Relaxed structures from a DFT study of these cases:
- interstitial B in MoSi2 (I4/mmm)
- a neutral Mo vacancy in MoSi2 (I4/mmm)
- B trapped at a vacancy of Mo in MoSi2 (I4/mmm)
- a neutral Si vacancy in MoSi2 (I4/mmm)
- B trapped at a vacancy of Si in MoSi2 (I4/mmm)
- B migration by the interstitial mechanism in MoSi2 (I4/mmm)

They can include metastable forms, forms that only their symmetry keeps from distorting, and reference structures, such as a clean host or a free molecule. Many lattices were held, and may come from another functional. Learned potentials proposed many of the starting structures, and made any amorphous part.

A supercell (1 B, 64 Mo and 128 Si atoms), relaxed in r2SCAN:
193
Lattice="12.8122 0 -7.8202 0 -12.8122 -7.8202 -12.8122 0 -7.8202" pbc="T T T"
Si -3.212 -12.808 -20.834
Si 0 -12.808 -20.844
Si 3.212 -12.808 -20.834
Si 0 -9.611 -20.84
Mo -1.6 -11.215 -19.555
Mo 1.601 -11.215 -19.555
Si -6.4 -12.808 -18.264
Si 6.4 -12.808 -18.264
Si -3.204 -9.613 -18.264
Si 0 -9.614 -18.264
Si 3.204 -9.613 -18.264
Si 0 -6.442 -18.263
Si -7.993 -11.201 -16.928
Si -4.801 -11.21 -16.928
Si -1.601 -11.211 -16.93
Si 1.601 -11.211 -16.93
Si 4.801 -11.21 -16.928
Si 7.994 -11.201 -16.928
Si -4.807 -8.01 -16.929
Si -1.606 -8.014 -16.928
Si 1.607 -8.014 -16.928
Si 4.807 -8.01 -16.929
Si -1.628 -4.833 -16.917
Si 1.629 -4.833 -16.917
Mo 0 -3.177 -15.686
Mo -9.593 -12.801 -15.635
Mo 9.594 -12.801 -15.635
Mo -9.605 -9.609 -15.64
Mo -6.403 -9.608 -15.64
Mo -3.203 -9.608 -15.642
Mo 0 -9.607 -15.641
Mo 3.203 -9.608 -15.642
Mo 6.404 -9.608 -15.64
Mo 9.605 -9.609 -15.64
Mo -3.207 -6.406 -15.639
Mo 0 -6.399 -15.642
Mo 3.207 -6.406 -15.639
Mo -3.219 -3.214 -15.635
Mo 3.219 -3.214 -15.635
Si -11.211 -11.214 -14.352
Si -4.801 -11.209 -14.352
Si -1.606 -11.202 -14.357
Si 1.606 -11.202 -14.358
Si 4.802 -11.209 -14.352
Si 11.211 -11.214 -14.352
Si -8.003 -8.009 -14.353
Si -4.808 -8.006 -14.353
Si -1.604 -8.005 -14.354
Si 1.604 -8.005 -14.354
Si 4.809 -8.006 -14.353
Si 8.004 -8.009 -14.353
Si -1.601 -4.801 -14.352
Si 1.601 -4.801 -14.352
Si -7.989 -11.197 -14.345
Si 7.99 -11.197 -14.345
Si -4.823 -4.819 -14.345
Si 4.823 -4.819 -14.345
Si -1.615 -1.602 -14.338
Si 1.615 -1.602 -14.338
Si -6.403 -12.81 -13.017
Si 0 -12.799 -13.033
Si 6.403 -12.81 -13.017
Si -9.607 -9.612 -13.019
Si -6.404 -9.605 -13.018
Si -3.217 -9.591 -13.026
Si 0 -9.591 -13.028
Si 3.217 -9.591 -13.026
Si 6.405 -9.605 -13.018
Si 9.608 -9.612 -13.019
Si -9.595 -6.424 -13.026
Si -6.407 -6.41 -13.018
Si -3.204 -6.403 -13.019
Si 0 -6.405 -13.02
Si 3.205 -6.403 -13.019
Si 6.408 -6.41 -13.018
Si 9.595 -6.424 -13.026
Si -6.409 -3.205 -13.017
Si -3.212 -3.208 -13.014
Si 0 -3.207 -13.023
Si 3.212 -3.208 -13.014
Si 6.41 -3.205 -13.017
Mo -8.006 -11.211 -11.729
Mo -4.804 -11.207 -11.732
Mo -1.612 -11.195 -11.736
Mo 1.613 -11.195 -11.736
Mo 4.805 -11.207 -11.732
Mo 8.007 -11.211 -11.729
Mo -11.209 -8.011 -11.732
Mo -8.006 -8.011 -11.731
Mo -4.806 -8.005 -11.731
Mo -1.603 -8.005 -11.732
Mo 1.603 -8.005 -11.732
Mo 4.806 -8.005 -11.731
Mo 8.007 -8.011 -11.731
Mo 11.21 -8.011 -11.732
Mo -11.199 -4.821 -11.736
Mo -8.007 -4.809 -11.732
Mo -4.806 -4.804 -11.729
Mo -1.6 -4.8 -11.735
Mo 1.601 -4.8 -11.735
Mo 4.806 -4.804 -11.729
Mo 8.008 -4.809 -11.732
Mo 11.2 -4.82 -11.736
Mo -4.806 -1.602 -11.73
Mo -1.599 -1.602 -11.739
Mo 1.6 -1.602 -11.739
Mo 4.807 -1.602 -11.73
Si -3.231 -12.786 -10.454
Si 3.232 -12.786 -10.454
Si 0 -12.553 -10.492
Si -9.58 -3.23 -10.454
Si 9.581 -3.23 -10.454
Si -6.408 -9.607 -10.442
Si -3.212 -9.595 -10.443
Si 0 -9.573 -10.443
Si 3.213 -9.595 -10.443
Si 6.408 -9.607 -10.442
Si -9.599 -6.42 -10.443
Si -6.404 -6.409 -10.442
Si -3.204 -6.403 -10.443
Si 0 -6.401 -10.444
Si 3.204 -6.403 -10.443
Si 6.405 -6.409 -10.442
Si 9.6 -6.42 -10.443
Si -6.4 -3.208 -10.443
Si -3.202 -3.203 -10.441
Si 0 -3.202 -10.442
Si 3.203 -3.203 -10.441
Si 6.4 -3.208 -10.443
Si -3.202 0 -10.441
Si 0 -0.001 -10.442
Si 3.203 0 -10.441
Si -1.628 -11.182 -9.097
Si 1.629 -11.182 -9.097
Si -4.807 -8.006 -9.109
Si -1.606 -8.002 -9.108
Si 1.606 -8.002 -9.108
Si 4.807 -8.006 -9.108
Si -7.993 -4.814 -9.108
Si -4.801 -4.806 -9.108
Si -1.601 -4.804 -9.11
Si 1.601 -4.804 -9.11
Si 4.802 -4.806 -9.108
Si 7.994 -4.814 -9.108
Si -10.951 -1.602 -9.059
Si -7.971 -1.602 -9.108
Si -4.799 -1.602 -9.107
Si -1.6 -1.602 -9.109
Si 1.601 -1.602 -9.109
Si 4.8 -1.602 -9.107
Si 7.972 -1.602 -9.108
Si 10.952 -1.602 -9.059
Mo 0 -9.617 -7.821
Mo -6.403 -6.408 -7.82
Mo -3.202 -6.407 -7.822
Mo 0 -6.408 -7.821
Mo 3.203 -6.407 -7.822
Mo 6.404 -6.408 -7.82
Mo -6.403 -3.204 -7.819
Mo -3.198 -3.202 -7.816
Mo 0 -3.201 -7.812
Mo 3.199 -3.202 -7.816
Mo 6.403 -3.204 -7.819
Mo -6.403 0.001 -7.819
Mo -3.198 -0.001 -7.816
Mo 0 -0.002 -7.812
Mo 3.199 -0.001 -7.816
Mo 6.403 0.001 -7.819
Si -1.604 -8.011 -6.534
Si 1.604 -8.011 -6.534
Si -4.801 -4.806 -6.532
Si -1.606 -4.813 -6.537
Si 1.606 -4.814 -6.537
Si 4.802 -4.806 -6.532
Si -7.989 -1.602 -6.523
Si -4.803 -1.602 -6.531
Si -1.605 -1.602 -6.528
Si 1.606 -1.602 -6.528
Si 4.803 -1.602 -6.531
Si 7.99 -1.602 -6.523
Si 0 -6.425 -5.208
Si -3.199 -3.203 -5.199
Si 0 -3.217 -5.213
Si 3.2 -3.203 -5.199
Si -3.199 -0.001 -5.199
Si 3.2 -0.001 -5.199
Mo -4.797 -1.602 -3.909
Mo -1.576 -1.602 -3.865
Mo 1.576 -1.602 -3.866
Mo 4.798 -1.602 -3.909
Si 0 -3.463 -2.671
B 0 -1.602 -1.956
Mo 0 -0.026 -0.045

A supercell (63 Mo and 128 Si atoms), relaxed in r2SCAN:
191
Lattice="12.8122 0 -7.8202 0 -12.8122 -7.8202 -12.8122 0 -7.8202" pbc="T T T"
Si 0 -9.607 -20.843
Mo -1.597 -11.215 -19.554
Mo 1.597 -11.215 -19.554
Mo -4.805 -11.21 -19.547
Mo 4.804 -11.21 -19.547
Mo -1.602 -8.007 -19.547
Mo 1.601 -8.007 -19.547
Si -3.203 -9.609 -18.263
Si 0 -9.604 -18.26
Si 3.203 -9.609 -18.263
Si 0 -6.402 -18.263
Si -8.014 -11.202 -16.933
Si -4.809 -11.209 -16.927
Si -1.604 -11.208 -16.928
Si 1.604 -11.208 -16.928
Si 4.808 -11.209 -16.927
Si 8.014 -11.202 -16.933
Si -4.806 -8.006 -16.928
Si -1.604 -8.003 -16.927
Si 1.603 -8.003 -16.927
Si 4.806 -8.006 -16.928
Si -1.61 -4.798 -16.933
Si 1.61 -4.798 -16.933
Mo -6.404 -9.61 -15.64
Mo -3.203 -9.609 -15.64
Mo 0 -9.606 -15.64
Mo 3.203 -9.609 -15.64
Mo 6.404 -9.61 -15.64
Mo -3.202 -6.408 -15.64
Mo 0 -6.388 -15.64
Mo 3.202 -6.408 -15.64
Mo 0 -3.197 -15.641
Si -11.252 -11.251 -14.383
Si 11.252 -11.251 -14.383
Si -4.809 -11.209 -14.353
Si -1.604 -11.208 -14.352
Si 1.604 -11.208 -14.352
Si 4.808 -11.209 -14.353
Si -8.01 -8.01 -14.354
Si -4.806 -8.006 -14.352
Si -1.604 -8.003 -14.353
Si 1.603 -8.003 -14.353
Si 4.806 -8.006 -14.352
Si 8.01 -8.01 -14.354
Si -4.802 -4.802 -14.354
Si 4.802 -4.802 -14.354
Si -1.561 -1.56 -14.383
Si 1.56 -1.56 -14.383
Si -8.014 -11.202 -14.348
Si 8.014 -11.202 -14.348
Si -1.61 -4.798 -14.348
Si 1.61 -4.798 -14.348
Si -9.623 -9.623 -13.024
Si -6.406 -9.608 -13.018
Si -3.203 -9.609 -13.017
Si 0 -9.603 -13.021
Si 3.203 -9.609 -13.017
Si 6.406 -9.608 -13.018
Si 9.623 -9.623 -13.024
Si -9.608 -6.406 -13.018
Si -6.406 -6.406 -13.017
Si -3.204 -6.406 -13.018
Si 0 -6.402 -13.018
Si 3.204 -6.406 -13.018
Si 6.406 -6.406 -13.017
Si 9.608 -6.406 -13.018
Si -6.406 -3.204 -13.018
Si -3.189 -3.188 -13.024
Si 0 -3.204 -13.023
Si 3.189 -3.188 -13.024
Si 6.406 -3.204 -13.018
Si -3.204 0 -13.023
Si 0 0 -13.009
Si 3.204 0 -13.023
Mo -4.805 -11.21 -11.733
Mo -1.597 -11.215 -11.727
Mo 1.597 -11.215 -11.726
Mo 4.804 -11.21 -11.733
Mo -8.009 -8.009 -11.732
Mo -4.803 -8.009 -11.729
Mo -1.602 -8.007 -11.733
Mo 1.602 -8.007 -11.733
Mo 4.803 -8.009 -11.729
Mo 8.009 -8.009 -11.732
Mo -8.01 -4.803 -11.729
Mo -4.803 -4.803 -11.732
Mo -1.602 -4.804 -11.727
Mo 1.602 -4.804 -11.727
Mo 4.803 -4.803 -11.732
Mo 8.009 -4.803 -11.729
Mo -4.805 -1.601 -11.727
Mo -1.597 -1.597 -11.734
Mo 1.597 -1.597 -11.734
Mo 4.804 -1.601 -11.727
Si -6.406 -9.608 -10.442
Si -3.189 -9.623 -10.436
Si 0 -9.608 -10.437
Si 3.189 -9.623 -10.436
Si 6.406 -9.608 -10.442
Si -9.608 -6.406 -10.442
Si -6.406 -6.406 -10.443
Si -3.204 -6.406 -10.442
Si 0 -6.409 -10.442
Si 3.204 -6.406 -10.442
Si 6.406 -6.406 -10.443
Si 9.608 -6.406 -10.442
Si -9.623 -3.188 -10.436
Si -6.406 -3.204 -10.442
Si -3.203 -3.203 -10.443
Si 0 -3.208 -10.44
Si 3.203 -3.203 -10.443
Si 6.406 -3.204 -10.442
Si 9.623 -3.188 -10.436
Si -6.41 0 -10.442
Si -3.209 0 -10.44
Si 0 0 -10.446
Si 3.208 0 -10.44
Si 6.409 0 -10.442
Si -1.561 -11.251 -9.077
Si 1.561 -11.251 -9.077
Si -4.802 -8.01 -9.106
Si -1.61 -8.013 -9.112
Si 1.61 -8.013 -9.112
Si 4.802 -8.01 -9.106
Si -8.01 -4.802 -9.106
Si -4.806 -4.805 -9.108
Si -1.604 -4.808 -9.107
Si 1.603 -4.808 -9.107
Si 4.806 -4.806 -9.108
Si 8.01 -4.802 -9.106
Si -11.252 -1.56 -9.077
Si -8.014 -1.609 -9.112
Si -4.809 -1.603 -9.107
Si -1.604 -1.603 -9.108
Si 1.604 -1.603 -9.108
Si 4.808 -1.603 -9.107
Si 8.014 -1.61 -9.112
Si 11.251 -1.56 -9.077
Mo -3.205 -9.607 -7.82
Mo 0 -9.614 -7.82
Mo 3.205 -9.607 -7.82
Mo -6.406 -6.406 -7.82
Mo -3.203 -6.404 -7.82
Mo 0 -6.424 -7.82
Mo 3.202 -6.404 -7.82
Mo 6.406 -6.406 -7.82
Mo -9.608 -3.204 -7.82
Mo -6.404 -3.202 -7.82
Mo -3.203 -3.202 -7.82
Mo 0 -3.205 -7.82
Mo 3.203 -3.202 -7.82
Mo 6.404 -3.202 -7.82
Mo 9.607 -3.205 -7.82
Mo -9.615 0.001 -7.82
Mo -6.424 0 -7.82
Mo -3.206 0 -7.82
Mo 0 0 -7.82
Mo 3.205 0 -7.82
Mo 6.424 0 -7.82
Mo 9.615 0 -7.82
Si -1.61 -8.013 -6.528
Si 1.61 -8.013 -6.528
Si -4.806 -4.806 -6.532
Si -1.604 -4.808 -6.533
Si 1.603 -4.808 -6.533
Si 4.806 -4.806 -6.532
Si -8.014 -1.609 -6.528
Si -4.809 -1.603 -6.533
Si -1.604 -1.603 -6.532
Si 1.604 -1.603 -6.532
Si 4.808 -1.603 -6.533
Si 8.014 -1.61 -6.528
Si 0 -6.409 -5.198
Si -3.203 -3.203 -5.197
Si 0 -3.208 -5.2
Si 3.203 -3.203 -5.197
Si -6.41 0 -5.198
Si -3.209 0 -5.2
Si 0 0 -5.194
Si 3.208 0 -5.2
Si 6.409 0 -5.198
Mo -1.602 -4.804 -3.913
Mo 1.602 -4.804 -3.913
Mo -4.805 -1.601 -3.913
Mo -1.597 -1.597 -3.906
Mo 1.597 -1.597 -3.906
Mo 4.804 -1.601 -3.913
Si 0 -3.204 -2.617
Si -3.205 0 -2.617
Si 0 0.001 -2.631
Si 3.204 0 -2.617

A supercell (1 B, 63 Mo and 128 Si atoms), relaxed in r2SCAN:
192
Lattice="12.8122 0 -7.8202 0 -12.8122 -7.8202 -12.8122 0 -7.8202" pbc="T T T"
Si -3.227 -12.79 -20.833
Si 3.228 -12.79 -20.833
Si 0 -12.575 -20.847
Si 0 -9.569 -20.845
Mo -4.804 -11.208 -19.547
Mo -1.602 -11.196 -19.548
Mo 1.603 -11.196 -19.547
Mo 4.804 -11.208 -19.547
Si -6.407 -12.809 -18.264
Si 0 -12.8 -18.261
Si 6.407 -12.809 -18.264
Si -3.211 -9.596 -18.258
Si 0 -9.589 -18.255
Si 3.212 -9.596 -18.258
Si 0 -6.401 -18.262
Si -8.001 -11.191 -16.939
Si -4.805 -11.209 -16.928
Si -1.607 -11.201 -16.928
Si 1.608 -11.201 -16.928
Si 4.806 -11.209 -16.928
Si 8.001 -11.191 -16.939
Si -4.809 -8.007 -16.929
Si -1.605 -8.002 -16.927
Si 1.606 -8.002 -16.927
Si 4.809 -8.007 -16.929
Si -1.607 -4.796 -16.932
Si 1.608 -4.796 -16.932
Mo -9.605 -12.8 -15.647
Mo 9.605 -12.8 -15.647
Mo -6.403 -9.61 -15.641
Mo -3.203 -9.607 -15.641
Mo 0 -9.603 -15.642
Mo 3.204 -9.607 -15.641
Mo 6.404 -9.61 -15.641
Mo -3.206 -6.407 -15.643
Mo 0 -6.382 -15.64
Mo 3.207 -6.407 -15.643
Mo -3.217 -3.215 -15.638
Mo 0 -3.174 -15.595
Si -11.244 -11.214 -14.403
Si -4.805 -11.209 -14.355
Si -1.603 -11.209 -14.353
Si 1.603 -11.209 -14.353
Si 4.805 -11.209 -14.355
Si 11.244 -11.213 -14.403
Si -8.009 -8.009 -14.353
Si -4.81 -8.009 -14.353
Si -1.609 -8.012 -14.356
Si 1.61 -8.012 -14.356
Si 4.81 -8.009 -14.353
Si 8.01 -8.009 -14.353
Si -4.814 -4.809 -14.354
Si -1.638 -4.832 -14.359
Si 1.638 -4.832 -14.359
Si 4.814 -4.809 -14.354
Si -1.812 -1.586 -14.423
Si 1.812 -1.586 -14.424
Si -8.005 -11.193 -14.349
Si 8.005 -11.193 -14.349
B 0 -1.647 -13.6
Si -6.405 -12.808 -13.016
Si -3.206 -12.811 -13.021
Si 3.207 -12.811 -13.021
Si 6.406 -12.808 -13.016
Si -9.621 -9.615 -13.026
Si -6.407 -9.608 -13.018
Si -3.205 -9.611 -13.019
Si 0 -9.607 -13.022
Si 3.206 -9.611 -13.019
Si 6.407 -9.608 -13.018
Si 9.622 -9.615 -13.026
Si -9.607 -6.402 -13.016
Si -6.409 -6.408 -13.017
Si -3.216 -6.419 -13.017
Si 0 -6.444 -13.018
Si 3.216 -6.419 -13.017
Si 6.409 -6.408 -13.017
Si 9.607 -6.402 -13.016
Si 0 -3.5 -12.973
Si -6.411 -3.207 -13.015
Si -3.217 -3.215 -13.009
Si 3.218 -3.215 -13.009
Si 6.411 -3.207 -13.015
Mo -4.806 -11.209 -11.735
Mo -1.598 -11.211 -11.73
Mo 1.599 -11.211 -11.73
Mo 4.807 -11.209 -11.735
Mo -11.21 -8.002 -11.726
Mo -8.009 -8.007 -11.731
Mo -4.806 -8.011 -11.729
Mo -1.605 -8.008 -11.735
Mo 1.605 -8.008 -11.735
Mo 4.806 -8.011 -11.729
Mo 8.009 -8.007 -11.731
Mo 11.21 -8.002 -11.726
Mo -8.009 -4.802 -11.729
Mo -4.804 -4.808 -11.728
Mo -1.614 -4.827 -11.718
Mo 1.615 -4.827 -11.718
Mo 4.805 -4.808 -11.728
Mo 8.009 -4.802 -11.729
Mo -4.798 -1.602 -11.727
Mo -1.586 -1.613 -11.75
Mo 1.586 -1.613 -11.749
Mo 4.798 -1.602 -11.727
Si -3.209 -12.807 -10.443
Si 0 -12.8 -10.447
Si 3.21 -12.807 -10.443
Si -6.407 -9.605 -10.444
Si -3.19 -9.625 -10.436
Si 0 -9.601 -10.443
Si 3.191 -9.625 -10.436
Si 6.408 -9.605 -10.443
Si -9.607 -6.403 -10.442
Si -6.406 -6.411 -10.443
Si -3.221 -6.425 -10.434
Si 0 -6.427 -10.432
Si 3.222 -6.425 -10.434
Si 6.407 -6.411 -10.443
Si 9.607 -6.403 -10.442
Si -9.619 -3.188 -10.435
Si -6.405 -3.205 -10.443
Si -3.198 -3.203 -10.438
Si 0 -3.228 -10.42
Si 3.198 -3.203 -10.438
Si 6.405 -3.205 -10.443
Si 9.62 -3.188 -10.435
Si -3.192 -0.003 -10.442
Si 3.192 -0.004 -10.442
Si -1.553 -11.243 -9.087
Si 1.554 -11.242 -9.087
Si -4.807 -8.012 -9.105
Si -1.612 -8.009 -9.113
Si 1.613 -8.009 -9.113
Si 4.807 -8.012 -9.105
Si -7.992 -4.816 -9.114
Si -4.804 -4.806 -9.107
Si -1.609 -4.816 -9.1
Si 1.609 -4.816 -9.1
Si 4.805 -4.806 -9.107
Si 7.992 -4.816 -9.114
Si -8 -1.609 -9.119
Si -4.807 -1.602 -9.106
Si -1.609 -1.604 -9.111
Si 1.609 -1.604 -9.111
Si 4.807 -1.602 -9.106
Si 8.001 -1.609 -9.119
Si -11.262 -1.543 -9.09
Si 11.263 -1.542 -9.09
Mo -3.207 -9.605 -7.821
Mo 0 -9.591 -7.829
Mo 3.208 -9.605 -7.821
Mo -6.404 -6.407 -7.819
Mo -3.203 -6.405 -7.818
Mo 0 -6.417 -7.821
Mo 3.204 -6.405 -7.818
Mo 6.405 -6.407 -7.819
Mo -9.595 -3.215 -7.817
Mo -6.404 -3.203 -7.821
Mo -3.201 -3.204 -7.821
Mo 0 -3.204 -7.825
Mo 3.202 -3.204 -7.821
Mo 6.405 -3.203 -7.821
Mo -6.424 0.001 -7.821
Mo -3.204 0.001 -7.822
Mo 0 -0.001 -7.827
Mo 3.205 0.001 -7.822
Mo 6.424 0.001 -7.821
Si -1.613 -8.002 -6.53
Si 1.613 -8.002 -6.53
Si -4.803 -4.806 -6.532
Si -1.603 -4.805 -6.53
Si 1.604 -4.805 -6.53
Si 4.804 -4.806 -6.532
Si -7.983 -1.609 -6.528
Si -4.803 -1.602 -6.533
Si -1.602 -1.602 -6.531
Si 1.603 -1.602 -6.531
Si 4.803 -1.602 -6.533
Si 7.983 -1.609 -6.528
Si 0 -6.402 -5.196
Si -3.202 -3.201 -5.196
Si 0 -3.206 -5.199
Si 3.203 -3.201 -5.196
Si 0 0.001 -5.196
Mo -1.6 -4.798 -3.907
Mo 1.601 -4.798 -3.907
Mo -4.806 -1.601 -3.912
Mo -1.597 -1.598 -3.901
Mo 1.597 -1.597 -3.901
Mo 4.806 -1.601 -3.912
Si 0 -3.205 -2.609

A supercell (64 Mo and 127 Si atoms), relaxed in r2SCAN:
191
Lattice="12.8122 0 -7.8202 0 -12.8122 -7.8202 -12.8122 0 -7.8202" pbc="T T T"
Si 0.002 -9.611 -20.841
Mo -4.796 -11.213 -19.55
Mo -1.602 -11.209 -19.549
Mo 1.598 -11.207 -19.541
Mo 4.807 -11.207 -19.541
Mo 1.6 -8.007 -19.549
Si -3.21 -9.613 -18.258
Si -0.001 -9.608 -18.258
Si 3.203 -9.608 -18.257
Si 0.004 -6.399 -18.258
Si -8.118 -11.32 -16.977
Si -4.826 -11.22 -16.935
Si -1.604 -11.211 -16.93
Si 1.6 -11.209 -16.924
Si 4.805 -11.209 -16.924
Si 8.008 -11.211 -16.93
Si -4.809 -8.011 -16.931
Si -1.601 -8.008 -16.93
Si 1.602 -8.006 -16.93
Si 4.803 -8.006 -16.93
Si -1.598 -4.8 -16.931
Si 1.611 -4.783 -16.935
Mo -9.61 -9.601 -15.631
Mo -6.41 -9.612 -15.641
Mo -3.205 -9.608 -15.64
Mo -0.005 -9.604 -15.644
Mo 3.202 -9.604 -15.649
Mo 6.41 -9.604 -15.644
Mo -3.204 -6.406 -15.64
Mo -0.001 -6.404 -15.64
Mo 3.203 -6.407 -15.641
Mo 0.003 -3.199 -15.641
Mo 3.202 -3.21 -15.631
Mo -0.009 0.001 -15.631
Si -11.215 -11.207 -14.353
Si -8.005 -11.207 -14.354
Si -4.809 -11.213 -14.353
Si 11.214 -11.213 -14.352
Si -8.011 -8.011 -14.352
Si -4.813 -8.015 -14.353
Si -1.594 -4.796 -14.353
Si 1.604 -4.8 -14.352
Si 4.801 -4.8 -14.352
Si -1.598 -1.598 -14.352
Si 1.597 -1.604 -14.353
Si -1.6 -11.211 -14.349
Si 1.613 -11.223 -14.339
Si 4.792 -11.223 -14.339
Si 8.005 -11.211 -14.349
Si -1.6 -8.009 -14.349
Si 1.602 -8.009 -14.349
Si 4.803 -8.009 -14.349
Si 8.005 -8.009 -14.349
Si -4.807 -4.802 -14.349
Si -9.61 -9.613 -13.02
Si -6.409 -9.611 -13.021
Si -3.201 -9.611 -13.02
Si 0.016 -9.625 -13.018
Si 3.203 -9.62 -13.021
Si 6.389 -9.625 -13.018
Si 9.606 -9.611 -13.02
Si -9.61 -6.404 -13.021
Si -6.409 -6.403 -13.02
Si -3.204 -6.406 -13.022
Si 0.002 -6.408 -13.02
Si 3.203 -6.407 -13.021
Si 6.403 -6.408 -13.02
Si 9.609 -6.406 -13.022
Si -6.424 -3.186 -13.018
Si -3.207 -3.2 -13.02
Si 0.002 -3.2 -13.021
Si 3.202 -3.198 -13.02
Si 6.403 -3.2 -13.021
Si -3.206 0.001 -13.021
Si 0.004 0.001 -13.02
Si 3.203 0.001 -13.014
Mo 1.559 -11.168 -11.765
Mo 4.846 -11.168 -11.765
Mo -7.967 -1.643 -11.766
Mo -4.805 -11.209 -11.729
Mo -1.612 -11.213 -11.73
Mo -8.007 -8.007 -11.729
Mo -4.804 -8.006 -11.73
Mo -1.603 -8.007 -11.73
Mo 1.604 -7.998 -11.73
Mo 4.801 -7.998 -11.73
Mo 8.008 -8.007 -11.73
Mo 11.209 -8.006 -11.73
Mo -11.209 -4.813 -11.73
Mo -8.011 -4.813 -11.73
Mo -4.805 -4.804 -11.73
Mo -1.603 -4.805 -11.73
Mo 1.6 -4.804 -11.729
Mo 4.805 -4.804 -11.729
Mo 8.008 -4.805 -11.73
Mo -4.796 -1.598 -11.73
Mo -1.602 -1.602 -11.729
Mo 1.598 -1.604 -11.721
Mo 4.807 -1.604 -11.721
Mo 8.007 -1.602 -11.729
Si 3.202 -9.672 -10.449
Si -6.406 -9.608 -10.438
Si -3.198 -9.613 -10.438
Si 0.011 -9.62 -10.431
Si 6.394 -9.62 -10.431
Si -9.61 -6.397 -10.439
Si -6.412 -6.399 -10.438
Si -3.204 -6.406 -10.439
Si 0.004 -6.412 -10.438
Si 3.202 -6.413 -10.439
Si 6.401 -6.412 -10.438
Si 9.609 -6.406 -10.439
Si -6.418 -3.191 -10.431
Si -3.21 -3.198 -10.438
Si -0.001 -3.203 -10.438
Si 3.203 -3.203 -10.437
Si 6.406 -3.203 -10.438
Si 9.615 -3.198 -10.438
Si -9.61 -3.139 -10.449
Si -6.47 0.001 -10.449
Si -3.212 0.001 -10.439
Si -0.001 0.001 -10.437
Si 3.202 0.001 -10.433
Si 6.406 0.001 -10.437
Si 1.711 -11.32 -9.157
Si -11.101 -1.49 -9.157
Si -8.118 -1.491 -9.157
Si -1.581 -11.22 -9.115
Si -4.806 -8.008 -9.11
Si -1.598 -8.011 -9.111
Si 1.611 -8.028 -9.115
Si 4.794 -8.028 -9.115
Si -8.019 -4.783 -9.115
Si -4.809 -4.8 -9.111
Si -1.601 -4.803 -9.11
Si 1.602 -4.805 -9.11
Si 4.803 -4.805 -9.11
Si 8.006 -4.803 -9.11
Si -4.826 -1.591 -9.115
Si -1.604 -1.6 -9.11
Si 1.6 -1.602 -9.104
Si 4.805 -1.602 -9.104
Si 8.009 -1.6 -9.11
Si 11.231 -1.591 -9.115
Mo -3.202 -9.608 -7.82
Mo 0.003 -9.612 -7.821
Mo -6.406 -6.404 -7.82
Mo -3.204 -6.406 -7.82
Mo -0.001 -6.407 -7.82
Mo 3.203 -6.404 -7.82
Mo 6.406 -6.407 -7.82
Mo -6.41 -3.199 -7.82
Mo -3.205 -3.203 -7.82
Mo -0.005 -3.207 -7.823
Mo 3.203 -3.207 -7.829
Mo 6.41 -3.207 -7.823
Mo 9.61 -3.203 -7.82
Mo -6.399 0.001 -7.811
Mo -3.202 0.001 -7.821
Mo -0.005 0.001 -7.829
Mo 3.203 0.001 -7.809
Mo 6.41 0.001 -7.829
Mo 9.607 0.001 -7.82
Mo -9.61 0.001 -7.728
Si -1.594 -8.015 -6.533
Si 1.604 -8.011 -6.532
Si -4.813 -4.796 -6.533
Si -1.6 -4.802 -6.529
Si 1.602 -4.801 -6.529
Si 4.803 -4.801 -6.529
Si -8.005 -1.605 -6.533
Si -4.809 -1.598 -6.532
Si -1.6 -1.6 -6.529
Si 1.613 -1.589 -6.519
Si 4.792 -1.589 -6.519
Si 8.005 -1.6 -6.529
Si 0.002 -6.403 -5.2
Si -3.201 -3.2 -5.2
Si 0.016 -3.186 -5.197
Si 3.202 -3.191 -5.201
Si -6.411 0.001 -5.2
Si -3.202 0.001 -5.201
Si 0.011 0.001 -5.201
Si 6.394 0.001 -5.201
Si 3.202 0.001 -5.069
Mo -1.602 -4.804 -3.91
Mo -1.611 -1.598 -3.909
Mo 1.559 -1.643 -3.945
Si 0.011 -3.191 -2.611
Si -3.196 0.001 -2.618
Si 0.063 0.001 -2.629
